Simulation summary

We ran rev-vdW-DF2 on r²SCAN+rVV10 geometries on one Re atom on free-standing monolayer graphene with a V2 defect singly H-terminated at all 4 rim sites (remark: the same calculation in r2SCAN+rVV10 missed its lab check; the highest hop lies on one face, not in the crossing) and found that its transition-state energy for passing through the sheet, relative to an adatom on the pristine sheet is -0.26 eV.